Computed values

Sc2Co5InSi2 (space group P4/mbm, tetragonal)
functional: r2SCAN meta-GGA
average Bader volume of Sc: 10.5 Å³
average Bader volume of Co: 15.0 Å³
average Bader volume of In: 17.8 Å³
average Bader volume of Si: 12.1 Å³

FrAlTe2 (space group C2/c, monoclinic)
functional: r2SCAN+rVV10
average Bader volume of Fr: 46.2 Å³
average Bader volume of Al: 8.0 Å³
average Bader volume of Te: 55.2 Å³

Sr3Ni4Si4 (space group Immm, orthorhombic)
functional: r2SCAN meta-GGA
average Bader volume of Sr: 17.7 Å³
average Bader volume of Ni: 17.7 Å³
average Bader volume of Si: 20.8 Å³

Ba2GaSn (space group P21/m, monoclinic)
functional: r2SCAN meta-GGA
average Bader volume of Ba: 33.3 Å³
average Bader volume of Ga: 38.2 Å³
average Bader volume of Sn: 47.3 Å³

La2Ir4GaAs3 (space group P-4m2, tetragonal)
functional: r2SCAN meta-GGA
average Bader volume of La: 20.0 Å³
average Bader volume of Ir: 21.0 Å³
average Bader volume of Ga: 12.8 Å³
average Bader volume of As: 16.4 Å³

RbCdAsCl6 (space group P312, trigonal)
functional: r2SCAN+rVV10
average Bader volume of Rb: 28.8 Å³
average Bader volume of Cd: 15.8 Å³
average Bader volume of As: 14.1 Å³
average Bader volume of Cl: 32.6 Å³

In2UCl6 (space group P21/c, monoclinic)
functional: r2SCAN+U
average Bader volume of In: 32.1 Å³
average Bader volume of U: 18.9 Å³
average Bader volume of Cl: 34.0 Å³

NdNiAl4 (space group Cmcm, orthorhombic)
functional: r2SCAN meta-GGA
average Bader volume of Nd: 20.1 Å³
average Bader volume of Ni: 27.5 Å³
average Bader volume of Al: 14.7 Å³

Sr2FeH6 (space group Fm-3m, cubic)
functional: r2SCAN meta-GGA
average Bader volume of Sr: 17.9 Å³
average Bader volume of Fe: 11.3 Å³
average Bader volume of H: 9.0 Å³

TaCoAl (space group P-62m)
functional: r2SCAN meta-GGA
average Bader volume of Ta: 15.4 Å³
average Bader volume of Co: 19.4 Å³
average Bader volume of Al: 7.6 Å³

C12H12Cl4N2Pd (space group P-1, triclinic)
functional: r2SCAN+rVV10
average Bader volume of N: 13.3 Å³
average Bader volume of H: 5.2 Å³
average Bader volume of Pd: 17.5 Å³
average Bader volume of C: 9.9 Å³
average Bader volume of Cl: 31.1 Å³

Mg2Rh3O8 (space group C2/m, monoclinic)
functional: r2SCAN meta-GGA
average Bader volume of Mg: 5.2 Å³
average Bader volume of Rh: 11.0 Å³
average Bader volume of O: 12.9 Å³

parkerite-type Pd3Bi2Se2
functional: r2SCAN meta-GGA
average Bader volume of Pd: 18.3 Å³
average Bader volume of Bi: 25.4 Å³
average Bader volume of Se: 25.1 Å³

SnAsSe3 (space group P63mc, hexagonal)
functional: r2SCAN+rVV10
average Bader volume of Sn: 19.3 Å³
average Bader volume of As: 18.2 Å³
average Bader volume of Se: 28.3 Å³

Rh2O3(II)-type indium oxide
functional: r2SCAN meta-GGA
average Bader volume of In: 11.9 Å³
average Bader volume of O: 12.7 Å³

Bi2Au5F21 (space group P-1, triclinic)
functional: r2SCAN meta-GGA
average Bader volume of Bi: 15.2 Å³
average Bader volume of Au: 18.6 Å³
average Bader volume of F: 14.2 Å³

Fe5Rh (space group Cmmm)
functional: r2SCAN meta-GGA
average Bader volume of Fe: 11.5 Å³
average Bader volume of Rh: 16.5 Å³

TiV3W2 (space group P-3m1, trigonal)
functional: r2SCAN meta-GGA
average Bader volume of Ti: 11.0 Å³
average Bader volume of V: 12.4 Å³
average Bader volume of W: 20.7 Å³

Ti2FeAs (space group P21/m, monoclinic)
functional: r2SCAN meta-GGA
average Bader volume of Ti: 10.8 Å³
average Bader volume of Fe: 17.3 Å³
average Bader volume of As: 21.8 Å³

Sr8CuIn2 (space group C2/m, monoclinic)
functional: r2SCAN meta-GGA
average Bader volume of Sr: 28.7 Å³
average Bader volume of Cu: 66.3 Å³
average Bader volume of In: 71.9 Å³

Mg5Pd2 (space group P63/mmc, hexagonal)
functional: r2SCAN meta-GGA
average Bader volume of Mg: 8.0 Å³
average Bader volume of Pd: 46.2 Å³

EuY2Cu2Al7 (space group R-3m)
functional: r2SCAN meta-GGA
average Bader volume of Eu: 19.6 Å³
average Bader volume of Y: 17.0 Å³
average Bader volume of Cu: 21.3 Å³
average Bader volume of Al: 18.3 Å³

SrPbGeO5 (space group C2/c, monoclinic)
functional: r2SCAN meta-GGA
average Bader volume of Sr: 16.9 Å³
average Bader volume of Pb: 13.7 Å³
average Bader volume of Ge: 8.1 Å³
average Bader volume of O: 15.2 Å³

Rb2NbF6 (space group P-3m1, trigonal)
functional: r2SCAN meta-GGA
average Bader volume of Rb: 24.4 Å³
average Bader volume of Nb: 10.7 Å³
average Bader volume of F: 15.3 Å³

ZnTiAs2O6 (space group Pm, monoclinic)
functional: r2SCAN meta-GGA
average Bader volume of Zn: 10.5 Å³
average Bader volume of Ti: 7.3 Å³
average Bader volume of As: 16.5 Å³
average Bader volume of O: 14.2 Å³

Co2PdPt3 (space group P4/mmm, tetragonal)
functional: r2SCAN meta-GGA
average Bader volume of Co: 9.8 Å³
average Bader volume of Pd: 14.2 Å³
average Bader volume of Pt: 16.6 Å³

Sc11Mg9Ag4 (space group Cmmm)
functional: r2SCAN meta-GGA
average Bader volume of Sc: 16.4 Å³
average Bader volume of Mg: 21.0 Å³
average Bader volume of Ag: 38.6 Å³

CaMg2Rh3O8 (space group R3m, rhombohedral)
functional: r2SCAN meta-GGA
average Bader volume of Ca: 12.7 Å³
average Bader volume of Mg: 5.1 Å³
average Bader volume of Rh: 11.9 Å³
average Bader volume of O: 13.0 Å³

Nb2Cr3Mn (space group P63/mmc)
functional: r2SCAN meta-GGA
average Bader volume of Nb: 15.2 Å³
average Bader volume of Cr: 13.2 Å³
average Bader volume of Mn: 13.8 Å³

Tutton salt Cs2Co(SO4)2·6H2O
functional: r2SCAN+U
average Bader volume of Cs: 36.3 Å³
average Bader volume of Co: 9.5 Å³
average Bader volume of H: 1.7 Å³
average Bader volume of S: 3.6 Å³
average Bader volume of O: 17.7 Å³

Y2Cu4InGa3 (space group P-4m2, tetragonal)
functional: r2SCAN meta-GGA
average Bader volume of Y: 16.3 Å³
average Bader volume of Cu: 16.9 Å³
average Bader volume of In: 20.9 Å³
average Bader volume of Ga: 18.3 Å³

Ti3P (space group I-4, tetragonal)
functional: r2SCAN meta-GGA
average Bader volume of Ti: 13.3 Å³
average Bader volume of P: 21.6 Å³